First-principles data

Compound & Symmetry & System & Functional & Remark & Result \\
\hline
the reaction CuCl* → Cu* + Cl* on Al-terminated θ-CuAl2(001) precovered with 6.2 C2H5 per nm² & - & 1.46 nm² cell & harmonic transition-state theory on r2SCAN+rVV10//rev-vdW-DF2 & the same calculation in rev-vdW-DF2 missed its lab check on clean surfaces' barriers; the surface itself rearranges; the layer has a lower arrangement that the search missed & log₁₀ of the forward rate constant k$_f$ (s⁻¹) at 200 °C 7.0; log₁₀ of the forward rate constant k$_f$ (s⁻¹) at 300 °C 8.0; log₁₀ of the forward rate constant k$_f$ (s⁻¹) at 400 °C 8.7 \\
C-type Y$_2$O$_3$ & - & complex formed by a nitrogen-for-oxygen substitution and a silicon-for-yttrium substitution, ground-state configuration in each charge state & DD-r2SCAN & its two charges lie on unlike sites or axes; not checked against measurements & E(0/-2) - E$_{VBM}$ 5.75 eV; d(E$_T$ − E$_V$)/dp, 0/-2 level 48 meV/GPa; pressure coefficient of E$_C$ − ε(0/-2) -19 meV/GPa \\
a 4-atom Fe cluster on bare CoSi2(111), ending in a Si-Co-Si trilayer & - & unreacted with the surface & r2SCAN+rVV10 & this method missed its lab check; its magnetic state differs between methods; the flat form isn't level & E(heaped or upright) − E(flat-lying) 3.17 eV \\
water-induced Ge–Ge bond scission in the Ge(OH)$_2$F-GeH$_3$ cluster model of germanium in aqueous solution & - & in neat water with 3 additional explicit waters, associative route & ωB97M-V/SMD//B3LYP-D4 & this method missed its lab check & electronic energy of the reactant complex relative to the isolated reactants -34.2 kJ mol⁻¹; E$_{el}$(TS1) − E$_{el}$(separated reactants) for Ge–O bond formation with 2 H transfers 11.8 kJ mol⁻¹; electronic energy of formation of the first intermediate (adduct) from the isolated reactants 0.3 kJ mol⁻¹; second-transition-state electronic energy ΔE measured from the isolated reactants (Ge–Ge bond scission) 119.0 kJ mol⁻¹; relative electronic energy of the second intermediate (bond cleaved, new group at the center, separated reactants set to zero) 119.9 kJ mol⁻¹; ΔE(TS3, H transfer) relative to isolated reactants 121.8 kJ mol⁻¹ \\
bare Re(0001) & - & ordered monolayer of the carboxylic acid C13H26O2 (R-COOH → RCOO* + ½ H2, R = dodecyl), 5.08 molecules per nm², 1 per cell & optB88-vdW on rev-vdW-DF2 geometries & not checked against measurements; noisy by about 0.05 eV & work function of the bare surface 5.25 eV \\
SiHI2 adsorbed on Si-terminated PtSi(011) (axes b < a < c) precovered with 3.8 CH3 per nm² & - & surface cell area 1.58 nm² & optB88-vdW//rev-vdW-DF2 & the same calculation in rev-vdW-DF2 missed its lab check on clean surfaces & formation energy relative to HI(g), SiH$_4$(g) and H$_2$(g) -2.75 eV; shift in adsorption energy vs. the clean surface (positive if weaker) -0.03 eV \\
As dangling bond (backed by two Ga and one As) with added OH near the interface of Al2O3 on As-terminated GaAs(001) & - & 1.2 Å deep in GaAs, measured from interface 2, its As-terminated (001) bottom face adjoining Al$_2$O$_3$ & HSE06 & one site in one model; the site was built around H, so may be tight; a lower structure may be missing; the passivant doesn't stay bonded at the defect; the defect moves or rebonds away from this site; its depth differs with its charge; not checked against measurements & ΔE of passivation with O$_2$ and H$_2$ molecular references at E$_F$ = E$_{midgap}$(GaAs), negative = exothermic -3.42 eV; ΔE$_{pass}$ for H$_2$O → 1/2 H$_2$ passivation (exothermic < 0), E$_F$ at midgap of GaAs -0.80 eV \\
GaInS$_2$Se monolayer of the α-In$_2$Se$_3$ structure type, stacked S-Ga-Se-In-S upward from the bottom & - & initialized polar with the tetrahedrally coordinated metal underneath the octahedrally coordinated one, then relaxed & HSE06 on r2SCAN+rVV10 geometries & not checked against measurements; another form is lower than the polar one & VB maximum at 0.17 of the Γ-to-M segment (upper vacuum level set to zero) -7.110 eV; conduction band minimum at Γ relative to the top vacuum level -5.810 eV \\
oxygen vacancy with incorporated nitrogen near the interface between amorphous La$_2$O$_3$ and the amorphous SiO$_2$ beneath it & - & within non-crystalline La$_2$O$_3$, 0.5 Å from interface no. 1 & r2SCAN & one site in one model; the glass itself may hold the carrier; includes a wider rearrangement of the stack; the same calculation in HSE06 missed its lab check & E(+2/+1) − E$_V$, with E$_V$ of amorphous La$_2$O$_3$ 0.90 eV \\
amorphous InGaZnO4 of low density (5.53 g/cm³) & - & O atom (bonded to 2 Ga and 1 Zn; 2.62 Å from the defect) at interstitial H (charge -1; as H on metal; nearest metals Ga at 1.5 Å, Ga at 2.7 Å, Ga at 2.8 Å, Ga at 3.2 Å and Zn at 3.3 Å) & HSE06 on r2SCAN geometries & such values missed their lab check; a learned potential made the glass; usually not the lowest form at this charge; includes a lasting rearrangement of the glass & ¹⁷O C_Q -5.16 MHz \\
corundum (Al$_2$O$_3$) & - & complex formed by a germanium-for-aluminum substitution and a lanthanum-for-aluminum substitution, charge +2, spin 1/2, about C1 symmetry, nucleus: Al with 6 O at 1.78 to 2.24 Å, 2.24 Å from the atom with the most spin & DD-PBE0 on HSE06 geometries & the isotropic part lacks core polarization & a$_{iso}$(²⁷Al) -22.4 MHz; axial part b of the aluminum-27 hyperfine interaction (A∥ = A$_{iso}$ + 2b) -0.28 MHz \\
baddeleyite (ZrO$_2$) & - & complex formed by a magnesium-for-zirconium substitution and an yttrium-for-zirconium substitution, ground-state configuration in each charge state & DD-r2SCAN & not checked against measurements & relaxation volume (charge state -1, electron reservoir at the VBM) 7.9 Å3; trace of the relaxation volume tensor for q = -1, E$_F$ at the CBM 7.6 Å3; dΔE_f/dε for (001) in-plane biaxial strain (positive in tension), q = -1, ε$_F$ = 0 at the VBM -126 meV/%; strain coefficient of the formation energy for uniaxial stress along [100], tension positive, charge state q = -1, E$_F$ = VBM -149 meV/% \\
V_Ga near the interface of pseudomorphic Al$_{0.5}$Ga$_{0.5}$N on GaN(0001) & - & 4.1 Å deep on the Al$_{0.5}$Ga$_{0.5}$N side of interface 1 with Ga-polar (0001) GaN, 4 N neighbours & HSE06 & one site in one model; the defect moves or rebonds away from this site; not converged with the cell's size; this method missed its lab check & position of the vertical +4 → +3 level above the top of the valence band of GaN 0.81 eV; Franck-Condon relaxation energy in charge state +3 after the vertical transition from +4 0.76 eV; ΔQ = (Σ m$_i$ ΔR_i²)^½ between charge states +4 and +3 1.8 amu^½ Å \\
Ruddlesden-Popper Ca5Hf4O13 & - & stress-free, space group Cmc21, the ideal Ruddlesden-Popper cell's axes a ≤ b & LDA & not checked against measurements & average a-axis polar displacement of hafnium atoms 0.020 Å; average polar displacement of Hf along b 0.020 Å; average Hf polar off-centering along c 0.000 Å; ionic polarization P$_{ion}$ (nominal charges) 8.3 μC/cm² \\
amorphous In-Ga-Zn oxide (In:Ga:Zn = 1:3:2) & - & Zn atom (bonded to 4 O at 1.88 to 2.24 Å), defect-free, quenched sample 8 & r2SCAN & such values missed their lab check; a learned potential made the glass & nuclear quadrupole coupling constant C_Q of ⁶⁷Zn 34.0 MHz; electric-field-gradient (EFG) asymmetry η 0.55 \\
RhSi & Pnma & Ar migration by the interstitial mechanism, at rest Ar takes a site of Si and pushes that atom out, at the highest saddle for diffusion in three dimensions, Ar next to 3 Rh and 3 Si, host Rh/Si displaced off the lattice sites & r2SCAN & - & lowest of the three local vibrational mode energies of Ar (host atoms fixed) 21 meV; intermediate ħω of the three localized Ar modes in a rigid host lattice 29 meV; highest vibrational mode energy ħω of Ar (host atoms fixed) 39 meV \\
reactant complex of the gas-phase abstraction Ni(dmap)2 + CH3 → Ni(CH3N(CH3)CH2C(CH3)O)(dmap) + CH4 & - & doublet; dmap: 1-dimethylamino-2-propoxide & ωB97X-D3(BJ) & - & ΔS(298 K, 1 bar) relative to separated reactants -134.9 J/(mol K); d(Ni–C) of the additional bond between the reactants 1.91 Å; MBO(Ni–C) for the additional bond between reactants 1 and 2 1.01; net charge of the first reactant fragment from Hirshfeld population analysis 0.07 e; excess of spin-up over spin-down electrons on the first reactant's atoms 0.98 \\
gas-phase ligand-exchange reaction AlF$_3$ + SiCl(CH$_3$)$_3$ → AlClF$_2$ + SiF(CH$_3$)$_3$ & - & - & ωB97X-D3(BJ) & - & entropy of reaction at 298 K and 1 bar 11.4 J/(mol K); ΔZPE of reaction -0.3 kJ mol⁻¹ \\
initially bare Ge(100), with buckled dimers (p(2×2)), then modified (added Cl: 3.1 per nm²) & - & recoil ejection of Cl from the surface, kick along the outward normal to the Cl atom, which has 1 Cl-Ge bond to the surface and is outermost, 1.28 nm² cell at 0 K & r2SCAN & Bader's method divides the host's own bonds unreliably & pre-recoil average Bader net charge of the germanium atoms bonded to it 0.47 e \\
fivefold-coordinated site on ScF$_3$(100) & - & ligand transfer F* + SiCl(CH3)3 → Cl* + SiF(CH3)3, which hands Cl to a top Sc atom (originally bonded to 5 F), 1.62 nm² surface cell & r2SCAN+rVV10 & - & chlorine-scandium distance in the transition-state geometry, for the bond that forms 2.51 Å; silicon-fluorine distance in the transition-state geometry, for the bond that forms 2.03 Å; silicon-chlorine distance in the transition-state geometry, for the bond that breaks 2.49 Å; lower bound on ν‡, the imaginary frequency at the saddle point 140 cm-1 \\
initially clean Mo(110) with 10.7 H atoms added per nm² & - & recoil ejection of H from the surface, momentum imparted along the outward normal to the topmost atom, H, held to the surface by 3 H-Mo bonds, 0.84 nm² surface cell at 0 K & r2SCAN molecular dynamics & not checked against measurements & outward kinetic energy of the emitted hydrogen atom far from the surface, estimated for a recoil of 3.305 eV 0.08 eV; outward kinetic energy of the emitted hydrogen atom far from the surface, estimated for a recoil of 4.763 eV 1.56 eV \\
A-type La$_2$O$_3$ & - & vanadium-for-lanthanum substitution, overall spin moment 2 μB when the defect charge is 0, 3 μB when it is -1 & DD-r2SCAN & - & ΔQ in the one-dimensional configuration coordinate diagram (0/-1) 7.70 amu^½ Å; max. atomic displacement, 0/-1 0.82 Å \\
H:Si(100)-2×1 with both atoms of every dimer singly terminated & - & reaction Si-H* + B(OEt)3 → Si-B(OEt)2* + EtOH (ligand exchange on a hydrogen-ended surface), 1.18 nm² supercell & r2SCAN+rVV10 & - & saddle-point distance R(H···O) of the bond formed in the reaction 1.02 Å; saddle-point distance R(B···Si) of the bond formed in the reaction 2.82 Å; saddle-point distance R(Si···H) of the bond broken in the reaction 2.22 Å; saddle-point distance R(B···O) of the bond broken in the reaction 1.53 Å; lower bound for the imaginary frequency ν‡ at the saddle point 271 cm-1 \\
protolysis reaction Co(CH$_2$CHCH$_2$)(CO)$_3$(g) + HN(CH$_3$)$_2$(g) → Co(N(CH$_3$)$_2$)(CO)$_3$(g) + CH$_3$CHCH$_2$(g) & - & - & PW6B95-D3(BJ)//ωB97X-D3(BJ) & the same calculation in ωB97M-V missed its lab check on transition metals' reaction enthalpies; a ground state's spin is unsure & ΔH$_{rxn}$ at 298 K 49.6 kJ mol⁻¹ \\
HfZrO$_4$ & No. 7 & iron-for-hafnium substitution, overall spin moment 5 μB when the defect charge is +1, 6 μB when it is 0 & r2SCAN & the same atoms are lower as another defect; the spin is unsure; the host itself traps this carrier about as well; this method missed its lab check & E(+1/0) - E$_{VBM}$ 0.50 eV; E$_{CBM}$ - E(+1/0) 3.97 eV \\
zincblende ZnSe & No. 216 & tin-for-zinc substitution, overall spin moment 1 μB when the defect charge is +1, 0 μB when it is 0 & r2SCAN & such energies were too low in their lab check & vertical optical emission energy, conduction band to defect, charge +1 before capture 0.37 eV; E$_{opt}$ (vertical), electron photoionization to the conduction band from charge 0 1.12 eV; vertical optical emission energy, defect to valence band, charge 0 before capture 0.76 eV; vertical hole photoionization energy of the defect in charge state +1 1.51 eV \\
non-crystalline Al$_2$O$_3$ layer over a non-crystalline In$_3$GaZn$_2$O$_8$ underlayer & - & O atom (bonded to 2 Ga at 1.89 Å and 1 In at 2.15 Å; 4.5 Å from the defect's centre; 1.1 Å into the amorphous In3GaZn2O8 from the interface) at an O vacancy (charge +2; 1.1 Å into the amorphous In3GaZn2O8 from the interface) in a stack & PBEsol ΔSCF on HSE06 geometries & atoms' shifts narrowly missed their lab check; one small model of the interface; includes a wider rearrangement of the stack; not converged with the cell's size & O 1s core-electron binding energy shift (ΔCEBE), zeroed at the interior average of the amorphous In$_3$GaZn$_2$O$_8$ film without the defect 0.91 eV; initial-state component of the O 1s binding-energy shift, referenced to the average peak position inside the pristine a-In$_3$GaZn$_2$O$_8$ 0.63 eV \\
AlH(CH$_3$)$_2$_ad → AlH(CH$_3$)_ad + CH$_3$_ad on Cl-precovered Al$_3$Ti(110) (Al-term., 10.0 Cl_ad/nm²) & - & surface cell area 1.4 nm² & RPBE//rev-vdW-DF2 & the layer has a lower arrangement that the search missed; the surface itself rearranges; may include a further rebuilding of the surface; any barrier to entering the layer is left out; only an estimate, as no saddle converged & apparent activation energy relative to the gas-phase reactant 0.96 eV \\
t-PbZr$_{0.5}$Ti$_{0.5}$O$_3$(001) (space group P4mm) between Co-terminated CoAl(001) electrodes in short circuit & - & 16 cation planes thick, ending in (Zr,Ti)O2 below and PbO above, ordered alloy, CsCl-type CoAl strained to fit the film, abrupt single-domain model, polarized toward the top interface & PBEsol on r2SCAN+rVV10 geometries & not checked against measurements; sensitive to spin & out-of-plane electric field E$_{film}$ (negative if opposed to the polarization P) -2.6 MV/cm \\
a free-standing (-111) film of 6 cation layers cut from monoclinic (P21/c) Hf0.5Zr0.5O2 & - & Hf and Zr in alternate planes, bare, doped with 2 Sc for Hf and 1 O vacancy per 44 Å² cell, dopants in the second cation layer & LDA on r2SCAN+rVV10 geometries & not checked against measurements; includes a move of the O vacancy to the surface & Sc substitution energy, bixbyite-structure Sc$_2$O$_3$ consumed and monoclinic HfO$_2$ produced 0.387 eV per Sc; change in E$_{vac}$(dopant side) − E$_{vac}$(far side) due to doping -0.61 eV \\
amorphous In2O3 & - & H on metal at an O vacancy holding one H (charge -1; with two electrons trapped on metals) & HSE06 on r2SCAN geometries & such values missed their lab check, which had only other elements; a learned potential made the glass; most sites may ionize in a larger cell; some sites aren't minima in HSE06; some sites include a lasting rearrangement of the glass; most sites are probably less stable than at charge +1 & ²H quadrupole coupling e²qQ/h (C_Q), average magnitude over 9 sites 0.047 MHz; unsigned quadrupolar coupling C_Q of the ²H nucleus, lowest value among 9 sites 0.036 MHz; ²H quadrupole coupling e²qQ/h (C_Q), largest magnitude among 9 sites 0.065 MHz; site-to-site variation in the absolute ²H quadrupole coupling constant C_Q (1σ, 9 sites) 0.010 MHz; site-averaged ²H quadrupolar coupling magnitude abs(C_Q) over 4 sites bonded to 1 In 0.051 MHz; site-averaged ²H quadrupolar coupling magnitude abs(C_Q) over 4 sites bonded to 2 In 0.046 MHz \\
rutile TiO$_2$ & No. 136 & rhenium-for-titanium substitution, spin magnetic moments of 1 and 2 μB in charge states +2 and +1, respectively, metastable in charge state +1 & HSE06 & depends on the cell's size; such energies were too low in their lab check & vertical optical emission energy, conduction band to defect, charge +2 before capture 0.35 eV; E$_{opt}$ (vertical), electron photoionization to the conduction band from charge +1 2.08 eV \\